Computed values

1. Pd8GaBi2 (C2/m): r²SCAN EFG Vzz (Ga) -3.80 ×10²¹ V/m², (Vxx − Vyy)/Vzz at the Ga site 0.36, abs(CQ) for Ga 15.7 MHz, highest-frequency Ga NQR line 8.02 MHz, EFG Vzz (Bi) -13.7 ×10²¹ V/m², (Vxx − Vyy)/Vzz at the Bi site 0.41
2. Fe3GeC (Cmcm): r²SCAN EFG Vzz (Ge) 8.38 ×10²¹ V/m², (Vxx − Vyy)/Vzz at the Ge site 0.77, abs(CQ) for Ge 39.7 MHz, highest-frequency Ge NQR line 6.29 MHz, EFG Vzz (C) -0.72 ×10²¹ V/m², (Vxx − Vyy)/Vzz at the C site 0.45
3. Sr2ZrIrO6 (I4/m, no. 87): r²SCAN EFG Vzz (Sr) -3.66 ×10²¹ V/m², (Vxx − Vyy)/Vzz at the Sr site 0.00, abs(CQ) for Sr 27.0 MHz, highest-frequency Sr NQR line 4.50 MHz, EFG Vzz (Zr) 0.16 ×10²¹ V/m², (Vxx − Vyy)/Vzz at the Zr site 0.00
4. Sr3SbSe4 (I4/mmm, no. 139): r2SCAN+rVV10 EFG Vzz (Sb) 40.4 ×10²¹ V/m², (Vxx − Vyy)/Vzz at the Sb site 0.00, abs(CQ) for Sb 531 MHz, highest-frequency Sb NQR line 159 MHz